Computed values

Formula  Space group  System  Functional  Remark  Result
hafnium monocarbide  Fm-3m, No. 225  dissolved In, chemical-potential range limited by precipitation of the pure elements or by vacancies forming spontaneously, without other compounds as competing phases  RPBE on r2SCAN geometries  not checked against measurements  equilibrium interstitial diffusion activation energy Q in the Hf-rich limit, measured from its lowest-energy site 7.44 eV; equilibrium interstitial diffusion activation energy Q in the C-rich limit, measured from its lowest-energy site 8.57 eV
zirconium monocarbide  Fm-3m, No. 225  dissolved Ag, chemical-potential range limited by precipitation of the pure elements or by vacancies forming spontaneously, without other compounds as competing phases  r²SCAN  not checked against measurements  equilibrium interstitial diffusion activation energy Q in the Zr-rich limit, measured from its lowest-energy site 6.37 eV; equilibrium interstitial diffusion activation energy Q in the C-rich limit, measured from its lowest-energy site 5.22 eV
N5Ta4  I4/m, No. 87  dissolved Re, chemical-potential range limited by precipitation of the pure elements or by vacancies forming spontaneously, without other compounds as competing phases  r²SCAN  not checked against measurements; this route is in doubt  equilibrium interstitial diffusion activation energy Q in the Ta-rich limit, measured from its lowest-energy site 4.98 eV; equilibrium interstitial diffusion activation energy Q in the N-rich limit, measured from its lowest-energy site 6.94 eV
iridium monosilicide  Pnma, No. 62  dissolved Sn, chemical-potential range limited by precipitation of the pure elements or by vacancies forming spontaneously, without other compounds as competing phases  optB86b-vdW on r2SCAN geometries  not checked against measurements  equilibrium interstitial diffusion activation energy Q in the Ir-rich limit, measured from its lowest-energy site 4.94 eV; equilibrium interstitial diffusion activation energy Q in the Si-rich limit, measured from its lowest-energy site 4.27 eV
cobalt disilicide  Fm-3m, No. 225  dissolved Re, chemical-potential range limited by precipitation of the pure elements or by vacancies forming spontaneously, without other compounds as competing phases  r²SCAN  not checked against measurements  equilibrium interstitial diffusion activation energy Q in the Co-rich limit, measured from its lowest-energy site 3.40 eV; equilibrium interstitial diffusion activation energy Q in the Si-rich limit, measured from its lowest-energy site 2.99 eV
hafnium  P6_3/mmc, No. 194  dissolved Cr  r²SCAN  this method missed its lab check  Q_int (equilibrium, from the most stable site) 2.30 eV
molybdenum phosphide  P-6m2, No. 187  dissolved Sn, chemical-potential range limited by precipitation of the pure elements or by vacancies forming spontaneously, without other compounds as competing phases  RPBE on r2SCAN geometries  not checked against measurements  equilibrium interstitial diffusion activation energy Q in the Mo-rich limit, measured from its lowest-energy site 8.68 eV; equilibrium interstitial diffusion activation energy Q in the P-rich limit, measured from its lowest-energy site 7.42 eV
ZrSi2  Cmcm  dissolved Os, rich limits set by the pure elements or spontaneous vacancies, ignoring other compounds  RPBE on r2SCAN geometries  not checked against measurements  equilibrium interstitial diffusion activation energy Q in the Zr-rich limit, measured from its lowest-energy site 3.59 eV; equilibrium interstitial diffusion activation energy Q in the Si-rich limit, measured from its lowest-energy site 3.59 eV
trinickel silicide  Pm-3m, No. 221  dissolved W, chemical-potential range limited by precipitation of the pure elements or by vacancies forming spontaneously, without other compounds as competing phases  PBEsol on r2SCAN geometries  not checked against measurements  equilibrium interstitial diffusion activation energy Q in the Ni-rich limit, measured from its lowest-energy site 7.11 eV; equilibrium interstitial diffusion activation energy Q in the Si-rich limit, measured from its lowest-energy site 5.62 eV